Relaxed structures from a DFT study of CoCp2 adsorbed on GaN(0001), with NH2 on three in four of the top Ga atoms and NH3 on the rest

They can include metastable forms and reference structures, such as a clean host or a free molecule. Learned potentials proposed many of the starting structures, and made any amorphous part.

A slab (C10CoGa48H46N60, net moment 1 μB), relaxed in r2SCAN+rVV10 with the first 57 atoms held:
165
Lattice="11.0056 0 0 -5.5028 9.5311 0 0 0 33" pbc="T T F"
H 1.828 0.011 5
H -0.904 1.588 5
H 1.828 3.165 5
H 7.331 3.188 5
H 4.598 4.766 5
H 7.33 6.342 5
H 1.827 6.365 5
H -0.904 7.942 5
H 1.828 9.52 5
N 7.339 0.003 6.02
N 4.586 1.588 5.954
N 10.085 1.588 6.02
N 1.836 3.18 6.02
N 7.339 3.174 6.02
N -0.917 4.766 5.954
N 4.582 4.766 6.02
N -3.667 6.357 6.02
N 1.836 6.351 6.02
N -0.921 7.942 6.02
N 4.586 7.943 5.954
N -3.667 9.528 6.02
Ga 3.708 0.068 6.603
Ga 0.917 1.588 6.64
Ga 6.341 1.589 6.604
Ga 3.708 3.109 6.603
Ga -1.795 3.245 6.604
Ga 0.839 4.766 6.603
Ga 6.42 4.766 6.64
Ga -1.795 6.286 6.603
Ga 3.708 6.422 6.603
Ga 0.917 7.943 6.64
Ga 6.342 7.943 6.603
Ga 3.708 9.463 6.604
N 3.668 0 8.56
N 9.171 0 8.56
N 0.917 1.589 8.56
N 6.42 1.589 8.56
N -1.834 3.177 8.56
N 3.668 3.177 8.56
N 0.917 4.766 8.56
N 6.42 4.766 8.56
N -1.834 6.354 8.56
N 3.668 6.354 8.56
N -4.586 7.943 8.56
N 0.917 7.943 8.56
Ga 1.834 0 9.198
Ga 7.337 0 9.198
Ga -0.917 1.589 9.198
Ga 4.586 1.589 9.198
Ga 1.834 3.177 9.198
Ga 7.337 3.177 9.198
Ga -0.917 4.766 9.198
Ga 4.586 4.766 9.198
Ga -3.668 6.354 9.198
Ga 1.834 6.354 9.198
Ga -0.917 7.943 9.198
Ga 4.586 7.943 9.198
N 1.835 0.004 11.143
N -0.912 1.586 11.138
N 4.587 1.588 11.146
N 1.831 3.172 11.137
N 7.338 3.183 11.138
N -0.918 4.766 11.146
N 4.592 4.765 11.137
N 1.833 6.359 11.136
N 7.333 6.353 11.143
N -0.915 7.94 11.143
N 4.587 7.944 11.147
N 1.83 9.529 11.137
Ga 9.165 0.005 11.782
Ga 0.917 1.588 11.804
Ga 6.428 1.593 11.782
Ga 3.665 3.182 11.778
Ga 9.172 3.169 11.783
Ga 0.924 4.767 11.778
Ga 6.421 4.766 11.804
Ga 3.667 6.348 11.778
Ga -1.84 6.355 11.789
Ga -4.581 7.946 11.791
Ga 0.918 7.944 11.802
Ga -1.833 9.527 11.788
N 9.158 0.005 13.724
N 0.918 1.587 13.743
N 6.433 1.599 13.724
N 3.663 3.184 13.717
N 9.176 3.162 13.726
N 0.928 4.768 13.718
N 6.422 4.766 13.744
N -1.847 6.349 13.74
N 3.666 6.344 13.717
N 0.918 7.944 13.739
N -4.583 7.954 13.744
N -1.826 9.526 13.739
Ga 4.592 1.6 14.285
Ga -0.909 4.756 14.285
Ga 4.573 7.941 14.283
Ga 1.847 0.013 14.404
Ga 7.324 0.001 14.399
Ga 10.095 1.575 14.399
Ga 1.832 3.179 14.394
Ga 7.347 3.188 14.4
Ga 4.586 4.761 14.395
Ga 1.838 6.358 14.396
Ga 7.32 6.356 14.406
Ga -0.911 7.928 14.395
N 7.199 0.08 16.315
N 1.986 0.163 16.305
N 10.106 1.42 16.316
N 4.648 1.682 16.278
N 1.74 3.195 16.31
N 7.476 3.269 16.317
N -0.855 4.667 16.28
N 4.616 4.668 16.309
N 1.904 6.427 16.312
N 7.119 6.398 16.31
N -0.838 7.729 16.28
N 4.477 7.935 16.277
H 4.687 2.685 16.544
H -0.009 4.127 16.542
H 3.587 7.471 16.543
H 5.491 1.171 16.59
H 1.851 2.214 16.582
H -1.72 4.197 16.592
H 5.409 5.251 16.59
H -0.785 5.62 16.647
H 1.001 6.826 16.585
H 5.272 7.398 16.636
H 4.503 8.919 16.59
H 8.077 0.431 16.692
H 3.794 1.259 16.652
H -0.063 1.87 16.676
H 9.353 1.985 16.702
H 7.368 2.33 16.694
H 2.57 3.638 16.694
H 6.662 3.76 16.68
H 3.817 5.164 16.695
H 1.867 5.486 16.694
H -3.606 7.282 16.716
H -1.709 7.467 16.722
H 1.643 8.667 16.688
H -2.852 9.049 16.715
H 1.117 0.083 16.82
H 7.611 5.666 16.812
H -0.453 8.496 16.82
H 5.759 0.24 19.338
H 3.102 0.714 19.311
H -3.689 7.876 19.343
C -2.618 8.011 19.346
C -0.526 9.028 19.347
C -1.647 6.996 19.441
C -1.926 9.275 19.354
H -1.835 5.935 19.511
C -0.354 7.627 19.488
H 0.592 7.11 19.559
Co -1.471 8.276 21.091
H 2.841 0.798 22.589
H -3.774 7.88 22.74
C -2.121 9.4 22.684
H 5.515 0.538 22.776
C -1.673 7.159 22.848
C -0.426 7.882 22.829
C -2.718 8.097 22.782
C -0.708 9.268 22.808
H -1.776 6.085 22.879
H 0.556 7.435 22.858

A slab (C10CoGa48H46N60, net moment 1 μB), relaxed in r2SCAN+rVV10 with the first 57 atoms held:
165
Lattice="11.0056 0 0 -5.5028 9.5311 0 0 0 33" pbc="T T F"
H 1.828 0.011 5
H -0.904 1.588 5
H 1.828 3.165 5
H 7.331 3.188 5
H 4.598 4.766 5
H 7.33 6.342 5
H 1.827 6.365 5
H -0.904 7.942 5
H 1.828 9.52 5
N 7.339 0.003 6.02
N 4.586 1.588 5.954
N 10.085 1.588 6.02
N 1.836 3.18 6.02
N 7.339 3.174 6.02
N -0.917 4.766 5.954
N 4.582 4.766 6.02
N -3.667 6.357 6.02
N 1.836 6.351 6.02
N -0.921 7.942 6.02
N 4.586 7.943 5.954
N -3.667 9.528 6.02
Ga 3.708 0.068 6.603
Ga 0.917 1.588 6.64
Ga 6.341 1.589 6.604
Ga 3.708 3.109 6.603
Ga -1.795 3.245 6.604
Ga 0.839 4.766 6.603
Ga 6.42 4.766 6.64
Ga -1.795 6.286 6.603
Ga 3.708 6.422 6.603
Ga 0.917 7.943 6.64
Ga 6.342 7.943 6.603
Ga 3.708 9.463 6.604
N 3.668 0 8.56
N 9.171 0 8.56
N 0.917 1.589 8.56
N 6.42 1.589 8.56
N -1.834 3.177 8.56
N 3.668 3.177 8.56
N 0.917 4.766 8.56
N 6.42 4.766 8.56
N -1.834 6.354 8.56
N 3.668 6.354 8.56
N -4.586 7.943 8.56
N 0.917 7.943 8.56
Ga 1.834 0 9.198
Ga 7.337 0 9.198
Ga -0.917 1.589 9.198
Ga 4.586 1.589 9.198
Ga 1.834 3.177 9.198
Ga 7.337 3.177 9.198
Ga -0.917 4.766 9.198
Ga 4.586 4.766 9.198
Ga -3.668 6.354 9.198
Ga 1.834 6.354 9.198
Ga -0.917 7.943 9.198
Ga 4.586 7.943 9.198
N 1.835 0.003 11.144
N -0.912 1.586 11.138
N 4.586 1.587 11.146
N 1.831 3.171 11.136
N 7.337 3.183 11.138
N -0.919 4.766 11.146
N 4.592 4.765 11.136
N 1.832 6.36 11.136
N 7.333 6.354 11.144
N -0.915 7.941 11.144
N 4.587 7.944 11.146
N 1.829 9.529 11.137
Ga 9.164 0.004 11.782
Ga 0.917 1.587 11.804
Ga 6.427 1.592 11.782
Ga 3.665 3.182 11.777
Ga 9.171 3.169 11.781
Ga 0.923 4.766 11.776
Ga 6.421 4.766 11.803
Ga 3.667 6.349 11.777
Ga -1.84 6.357 11.79
Ga -4.582 7.947 11.793
Ga 0.917 7.944 11.802
Ga -1.834 9.527 11.791
N 9.156 0.005 13.723
N 0.918 1.585 13.744
N 6.432 1.598 13.723
N 3.662 3.185 13.716
N 9.175 3.162 13.723
N 0.927 4.766 13.714
N 6.422 4.766 13.743
N 3.666 6.345 13.714
N -1.845 6.352 13.743
N 0.917 7.944 13.741
N -4.584 7.954 13.747
N -1.826 9.526 13.744
Ga 4.592 1.602 14.287
Ga -0.91 4.756 14.282
Ga 4.57 7.941 14.288
Ga 1.845 0.013 14.409
Ga 7.324 0.002 14.4
Ga 10.094 1.575 14.398
Ga 1.831 3.179 14.392
Ga 7.346 3.187 14.397
Ga 4.585 4.762 14.394
Ga 1.839 6.354 14.389
Ga 7.32 6.356 14.404
Ga -0.908 7.93 14.4
N 7.179 0.072 16.314
N 1.987 0.161 16.311
N 10.108 1.401 16.308
N 4.643 1.692 16.279
N 1.739 3.196 16.307
N 7.471 3.264 16.314
N -0.859 4.655 16.27
N 4.614 4.67 16.307
N 1.89 6.428 16.304
N 7.122 6.394 16.308
N -0.846 7.733 16.299
N 4.463 7.939 16.279
H 4.688 2.695 16.543
H -0.01 4.115 16.527
H 3.569 7.481 16.543
H 5.483 1.177 16.592
H 1.848 2.216 16.584
H -1.719 4.176 16.583
H 5.407 5.25 16.591
H 0.98 6.824 16.557
H 4.492 8.925 16.589
H 8.041 0.434 16.713
H 3.785 1.278 16.653
H -0.065 1.841 16.688
H 9.352 1.941 16.719
H 7.356 2.325 16.689
H 2.57 3.639 16.693
H 6.662 3.76 16.679
H 3.815 5.162 16.698
H 1.855 5.491 16.697
H -0.792 5.595 16.667
H -3.648 7.292 16.711
H 5.247 7.4 16.653
H -1.738 7.465 16.696
H 1.632 8.656 16.681
H -2.847 9.048 16.716
H 1.123 0.087 16.836
H 7.618 5.673 16.82
H -0.493 8.52 16.832
H 8.743 3.211 18.621
H 0.445 3.323 18.594
H -2.371 6.64 18.741
H 0.332 6.709 18.716
C -1.602 3.182 19.476
C -0.194 3.26 19.465
C -1.715 6.65 19.597
C -0.305 6.664 19.587
Co -0.935 4.903 20.51
C 0.268 3.238 20.832
C 8.992 3.192 20.847
C -2.128 6.51 20.961
C 0.153 6.617 20.953
H 1.301 3.284 21.141
H 7.969 3.181 21.194
H -3.149 6.43 21.301
H 1.187 6.619 21.264
C -0.853 3.135 21.68
C -0.974 6.583 21.801
H -0.843 3.121 22.758
H -0.966 6.522 22.877

A slab (C10CoGa48H46N60, net moment 1 μB), relaxed in r2SCAN+rVV10 with the first 57 atoms held:
165
Lattice="11.0056 0 0 -5.5028 9.5311 0 0 0 33" pbc="T T F"
H 1.828 0.011 5
H -0.904 1.588 5
H 1.828 3.165 5
H 7.331 3.188 5
H 4.598 4.766 5
H 7.33 6.342 5
H 1.827 6.365 5
H -0.904 7.942 5
H 1.828 9.52 5
N 7.339 0.003 6.02
N 4.586 1.588 5.954
N 10.085 1.588 6.02
N 1.836 3.18 6.02
N 7.339 3.174 6.02
N -0.917 4.766 5.954
N 4.582 4.766 6.02
N -3.667 6.357 6.02
N 1.836 6.351 6.02
N -0.921 7.942 6.02
N 4.586 7.943 5.954
N -3.667 9.528 6.02
Ga 3.708 0.068 6.603
Ga 0.917 1.588 6.64
Ga 6.341 1.589 6.604
Ga 3.708 3.109 6.603
Ga -1.795 3.245 6.604
Ga 0.839 4.766 6.603
Ga 6.42 4.766 6.64
Ga -1.795 6.286 6.603
Ga 3.708 6.422 6.603
Ga 0.917 7.943 6.64
Ga 6.342 7.943 6.603
Ga 3.708 9.463 6.604
N 3.668 0 8.56
N 9.171 0 8.56
N 0.917 1.589 8.56
N 6.42 1.589 8.56
N -1.834 3.177 8.56
N 3.668 3.177 8.56
N 0.917 4.766 8.56
N 6.42 4.766 8.56
N -1.834 6.354 8.56
N 3.668 6.354 8.56
N -4.586 7.943 8.56
N 0.917 7.943 8.56
Ga 1.834 0 9.198
Ga 7.337 0 9.198
Ga -0.917 1.589 9.198
Ga 4.586 1.589 9.198
Ga 1.834 3.177 9.198
Ga 7.337 3.177 9.198
Ga -0.917 4.766 9.198
Ga 4.586 4.766 9.198
Ga -3.668 6.354 9.198
Ga 1.834 6.354 9.198
Ga -0.917 7.943 9.198
Ga 4.586 7.943 9.198
N 1.836 0.004 11.144
N -0.912 1.586 11.137
N 4.586 1.587 11.147
N 1.831 3.172 11.136
N 7.336 3.183 11.137
N -0.919 4.766 11.146
N 4.592 4.765 11.136
N 1.831 6.361 11.136
N 7.334 6.353 11.144
N -0.915 7.941 11.144
N 4.588 7.944 11.146
N 1.829 9.529 11.137
Ga 9.164 0.005 11.781
Ga 0.917 1.588 11.803
Ga 6.427 1.593 11.783
Ga 3.665 3.183 11.778
Ga 9.171 3.169 11.78
Ga 0.924 4.767 11.776
Ga 6.421 4.766 11.804
Ga 3.666 6.348 11.777
Ga -1.839 6.356 11.79
Ga -4.581 7.946 11.791
Ga 0.917 7.944 11.804
Ga -1.833 9.526 11.792
N 9.155 0.006 13.721
N 0.917 1.587 13.743
N 6.432 1.6 13.725
N 3.662 3.186 13.717
N 9.173 3.163 13.721
N 0.928 4.767 13.714
N 6.421 4.768 13.743
N 3.665 6.344 13.713
N -1.843 6.35 13.743
N 0.915 7.945 13.744
N -4.581 7.954 13.744
N -1.826 9.525 13.747
Ga 4.592 1.603 14.284
Ga -0.908 4.754 14.282
Ga 4.573 7.941 14.282
Ga 1.842 0.015 14.407
Ga 7.324 0.003 14.401
Ga 10.092 1.577 14.396
Ga 1.831 3.179 14.394
Ga 7.346 3.189 14.398
Ga 4.585 4.764 14.397
Ga 1.838 6.356 14.392
Ga 7.323 6.357 14.405
Ga -0.909 7.927 14.404
N 7.183 0.072 16.319
N 1.98 0.163 16.312
N 10.092 1.428 16.308
N 4.64 1.694 16.278
N 1.739 3.2 16.309
N 7.476 3.27 16.315
N -0.853 4.662 16.275
N 4.616 4.678 16.313
N 1.892 6.427 16.305
N 7.133 6.379 16.303
N -0.861 7.722 16.308
N 4.454 7.95 16.258
H 4.685 2.698 16.542
H -0.004 4.123 16.536
H 3.562 7.492 16.527
H 5.48 1.179 16.59
H 3.78 1.279 16.646
H 1.842 2.221 16.59
H -1.717 4.189 16.586
H 5.416 5.261 16.582
H -0.785 5.614 16.643
H 0.989 6.819 16.583
H 4.471 8.931 16.583
H 8.053 0.439 16.701
H -0.069 1.853 16.679
H 9.347 2.003 16.694
H 7.359 2.334 16.697
H 2.572 3.64 16.692
H 6.67 3.774 16.677
H 3.824 5.184 16.701
H 1.869 5.487 16.692
H -3.716 7.277 16.742
H 5.222 7.425 16.677
H -1.769 7.476 16.684
H 1.654 8.653 16.68
H -2.862 9.027 16.691
H 1.113 0.057 16.829
H 7.64 5.673 16.825
H -0.504 8.515 16.831
C 6.098 8.115 19.291
H -3.829 8.162 19.289
H -0.013 0.729 19.375
H 5.676 5.922 19.412
H 3.078 6.636 19.421
C 5.305 6.937 19.396
C 3.917 7.313 19.391
C 3.858 8.719 19.388
C 5.21 9.217 19.373
H 2.965 9.324 19.416
Co 4.929 8.074 21.067
H 0.055 0.765 22.672
H 5.805 5.968 22.704
C 5.42 6.976 22.734
H -3.73 8.225 22.716
C 5.292 9.251 22.718
H 3.201 6.643 22.835
C 4.029 7.333 22.82
C 6.2 8.164 22.764
C 3.95 8.735 22.802
H 3.047 9.327 22.803

A slab (C10CoGa48H46N60, net moment 1 μB), relaxed in r2SCAN+rVV10 with the first 57 atoms held:
165
Lattice="11.0056 0 0 -5.5028 9.5311 0 0 0 33" pbc="T T F"
H 1.828 0.011 5
H -0.904 1.588 5
H 1.828 3.165 5
H 7.331 3.188 5
H 4.598 4.766 5
H 7.33 6.342 5
H 1.827 6.365 5
H -0.904 7.942 5
H 1.828 9.52 5
N 7.339 0.003 6.02
N 4.586 1.588 5.954
N 10.085 1.588 6.02
N 1.836 3.18 6.02
N 7.339 3.174 6.02
N -0.917 4.766 5.954
N 4.582 4.766 6.02
N -3.667 6.357 6.02
N 1.836 6.351 6.02
N -0.921 7.942 6.02
N 4.586 7.943 5.954
N -3.667 9.528 6.02
Ga 3.708 0.068 6.603
Ga 0.917 1.588 6.64
Ga 6.341 1.589 6.604
Ga 3.708 3.109 6.603
Ga -1.795 3.245 6.604
Ga 0.839 4.766 6.603
Ga 6.42 4.766 6.64
Ga -1.795 6.286 6.603
Ga 3.708 6.422 6.603
Ga 0.917 7.943 6.64
Ga 6.342 7.943 6.603
Ga 3.708 9.463 6.604
N 3.668 0 8.56
N 9.171 0 8.56
N 0.917 1.589 8.56
N 6.42 1.589 8.56
N -1.834 3.177 8.56
N 3.668 3.177 8.56
N 0.917 4.766 8.56
N 6.42 4.766 8.56
N -1.834 6.354 8.56
N 3.668 6.354 8.56
N -4.586 7.943 8.56
N 0.917 7.943 8.56
Ga 1.834 0 9.198
Ga 7.337 0 9.198
Ga -0.917 1.589 9.198
Ga 4.586 1.589 9.198
Ga 1.834 3.177 9.198
Ga 7.337 3.177 9.198
Ga -0.917 4.766 9.198
Ga 4.586 4.766 9.198
Ga -3.668 6.354 9.198
Ga 1.834 6.354 9.198
Ga -0.917 7.943 9.198
Ga 4.586 7.943 9.198
N 1.836 0.004 11.144
N -0.912 1.586 11.137
N 4.586 1.587 11.146
N 1.83 3.172 11.137
N 7.337 3.183 11.138
N -0.919 4.766 11.146
N 4.592 4.764 11.136
N 1.831 6.36 11.136
N 7.334 6.354 11.143
N -0.916 7.941 11.145
N 4.587 7.944 11.146
N 1.829 9.529 11.137
Ga 9.164 0.005 11.781
Ga 0.917 1.588 11.805
Ga 6.426 1.593 11.783
Ga 3.664 3.182 11.778
Ga 9.171 3.169 11.781
Ga 0.923 4.767 11.778
Ga 6.42 4.766 11.803
Ga 3.666 6.348 11.776
Ga -1.84 6.355 11.79
Ga -4.58 7.947 11.79
Ga 0.917 7.944 11.803
Ga -1.834 9.527 11.792
N 9.156 0.005 13.722
N 0.917 1.587 13.744
N 6.43 1.6 13.724
N 3.662 3.186 13.716
N 9.175 3.162 13.723
N 0.927 4.768 13.716
N 6.42 4.769 13.742
N -1.846 6.349 13.742
N 3.664 6.345 13.714
N 0.915 7.944 13.742
N -4.582 7.954 13.743
N -1.827 9.525 13.747
Ga 4.59 1.603 14.29
Ga -0.909 4.754 14.286
Ga 4.573 7.94 14.279
Ga 1.843 0.014 14.409
Ga 7.324 0.003 14.398
Ga 10.093 1.576 14.398
Ga 1.832 3.18 14.395
Ga 7.345 3.191 14.395
Ga 4.584 4.763 14.395
Ga 1.838 6.356 14.392
Ga 7.32 6.356 14.406
Ga -0.912 7.926 14.398
N 7.173 0.076 16.311
N 1.975 0.165 16.311
N 10.096 1.425 16.314
N 4.639 1.701 16.281
N 1.729 3.2 16.307
N 7.478 3.267 16.311
N -0.855 4.665 16.278
N 4.627 4.666 16.307
N 1.897 6.434 16.307
N 7.122 6.4 16.306
N -0.85 7.732 16.301
N 4.464 7.939 16.265
H 4.689 2.706 16.543
H -0.005 4.126 16.54
H 3.57 7.479 16.523
H 5.478 1.186 16.595
H 1.835 2.224 16.592
H -1.717 4.191 16.592
H 5.417 5.253 16.589
H 0.992 6.824 16.583
H 4.485 8.923 16.578
H 8.026 0.449 16.719
H 3.782 1.293 16.662
H -0.075 1.877 16.679
H 9.341 1.99 16.695
H 7.366 2.324 16.674
H 2.55 3.647 16.707
H 6.668 3.758 16.681
H 3.828 5.141 16.716
H 1.877 5.497 16.7
H -0.787 5.615 16.651
H -3.669 7.301 16.713
H 5.244 7.405 16.655
H -1.75 7.498 16.701
H 1.629 8.664 16.686
H -2.864 9.053 16.723
H 1.107 0.095 16.831
H 7.618 5.688 16.831
H -0.488 8.542 16.793
H 9.604 0.283 18.621
H 2.669 7.508 18.62
H 6.716 2.014 18.784
H -0.121 9.195 18.773
C 3.059 8.013 19.494
C 3.83 9.233 19.491
C 5.698 0.203 19.653
C 6.405 1.459 19.656
Co 2.031 9.463 20.544
C 9.618 0.032 20.828
C 2.935 7.56 20.83
C 6.666 1.798 20.994
C -0.043 9.342 20.993
H 10.145 0.908 21.173
H 2.408 6.68 21.16
H 7.214 2.66 21.34
H -0.54 8.443 21.319
C 3.505 8.563 21.662
C 6.14 0.746 21.82
H 3.528 8.551 22.741
H 6.205 0.706 22.897

A slab (C10CoGa48H46N60, net moment 1 μB), relaxed in r2SCAN+rVV10 with the first 57 atoms held:
165
Lattice="11.0056 0 0 -5.5028 9.5311 0 0 0 33" pbc="T T F"
H 1.828 0.011 5
H -0.904 1.588 5
H 1.828 3.165 5
H 7.331 3.188 5
H 4.598 4.766 5
H 7.33 6.342 5
H 1.827 6.365 5
H -0.904 7.942 5
H 1.828 9.52 5
N 7.339 0.003 6.02
N 4.586 1.588 5.954
N 10.085 1.588 6.02
N 1.836 3.18 6.02
N 7.339 3.174 6.02
N -0.917 4.766 5.954
N 4.582 4.766 6.02
N -3.667 6.357 6.02
N 1.836 6.351 6.02
N -0.921 7.942 6.02
N 4.586 7.943 5.954
N -3.667 9.528 6.02
Ga 3.708 0.068 6.603
Ga 0.917 1.588 6.64
Ga 6.341 1.589 6.604
Ga 3.708 3.109 6.603
Ga -1.795 3.245 6.604
Ga 0.839 4.766 6.603
Ga 6.42 4.766 6.64
Ga -1.795 6.286 6.603
Ga 3.708 6.422 6.603
Ga 0.917 7.943 6.64
Ga 6.342 7.943 6.603
Ga 3.708 9.463 6.604
N 3.668 0 8.56
N 9.171 0 8.56
N 0.917 1.589 8.56
N 6.42 1.589 8.56
N -1.834 3.177 8.56
N 3.668 3.177 8.56
N 0.917 4.766 8.56
N 6.42 4.766 8.56
N -1.834 6.354 8.56
N 3.668 6.354 8.56
N -4.586 7.943 8.56
N 0.917 7.943 8.56
Ga 1.834 0 9.198
Ga 7.337 0 9.198
Ga -0.917 1.589 9.198
Ga 4.586 1.589 9.198
Ga 1.834 3.177 9.198
Ga 7.337 3.177 9.198
Ga -0.917 4.766 9.198
Ga 4.586 4.766 9.198
Ga -3.668 6.354 9.198
Ga 1.834 6.354 9.198
Ga -0.917 7.943 9.198
Ga 4.586 7.943 9.198
N 1.835 0.004 11.144
N -0.912 1.587 11.138
N 4.586 1.587 11.146
N 1.83 3.172 11.136
N 7.337 3.184 11.138
N -0.92 4.766 11.147
N 4.593 4.766 11.136
N 1.832 6.36 11.136
N 7.334 6.354 11.145
N -0.915 7.94 11.144
N 4.587 7.945 11.146
N 1.83 9.529 11.137
Ga 9.165 0.005 11.782
Ga 0.916 1.588 11.804
Ga 6.428 1.593 11.781
Ga 3.664 3.183 11.775
Ga 9.171 3.17 11.784
Ga 0.922 4.767 11.778
Ga 6.421 4.766 11.804
Ga 3.667 6.349 11.776
Ga -1.839 6.356 11.793
Ga -4.581 7.947 11.791
Ga 0.917 7.944 11.802
Ga -1.833 9.526 11.789
N 9.156 0.006 13.724
N 0.917 1.587 13.744
N 6.433 1.6 13.721
N 3.661 3.188 13.711
N 9.174 3.162 13.726
N 0.926 4.767 13.716
N 6.422 4.768 13.744
N 3.666 6.346 13.713
N -1.844 6.351 13.748
N 0.916 7.945 13.741
N -4.584 7.955 13.745
N -1.826 9.526 13.742
Ga 4.591 1.605 14.279
Ga -0.909 4.754 14.291
Ga 4.571 7.942 14.285
Ga 1.844 0.015 14.403
Ga 7.323 0.003 14.398
Ga 10.093 1.576 14.401
Ga 1.833 3.18 14.395
Ga 7.345 3.188 14.401
Ga 4.585 4.763 14.393
Ga 1.839 6.355 14.388
Ga 7.32 6.357 14.405
Ga -0.909 7.931 14.402
N 7.188 0.068 16.315
N 1.996 0.153 16.307
N 10.106 1.409 16.315
N 4.642 1.7 16.264
N 1.732 3.192 16.307
N 7.472 3.274 16.315
N -0.857 4.651 16.282
N 4.614 4.667 16.304
N 1.89 6.435 16.303
N 7.119 6.391 16.309
N -0.845 7.735 16.301
N 4.468 7.936 16.277
H 4.684 2.703 16.535
H -0.011 4.107 16.545
H 3.576 7.476 16.542
H 5.483 1.19 16.577
H 3.788 1.282 16.639
H 1.842 2.216 16.59
H -1.723 4.181 16.596
H 5.403 5.249 16.593
H 0.978 6.829 16.552
H 5.256 7.396 16.644
H 4.497 8.921 16.59
H 8.057 0.434 16.698
H -0.062 1.853 16.682
H 9.356 1.968 16.714
H 7.385 2.34 16.706
H 2.549 3.643 16.709
H 6.655 3.754 16.684
H 3.811 5.147 16.701
H 1.859 5.499 16.697
H -0.786 5.594 16.668
H -3.63 7.276 16.728
H -1.728 7.453 16.707
H 1.657 8.647 16.671
H -2.841 9.017 16.681
H 1.131 0.061 16.829
H 7.595 5.649 16.811
H -0.491 8.514 16.846
H 5.941 0.381 18.641
H 3.228 0.509 18.704
H -2.304 6.531 18.718
H 0.402 6.579 18.685
C 5.31 0.419 19.519
C 3.901 0.496 19.549
C -1.645 6.532 19.572
C -0.234 6.566 19.558
Co -0.903 8.276 20.524
C 3.507 0.437 20.922
C 5.79 0.414 20.88
C -2.054 6.625 20.938
C 0.23 6.574 20.924
H 6.827 0.369 21.174
H 1.264 6.591 21.23
H 2.489 0.434 21.282
H -3.076 6.666 21.285
C 4.679 0.476 21.742
C -0.893 6.563 21.773
H 4.701 0.46 22.82
H -0.884 6.598 22.85
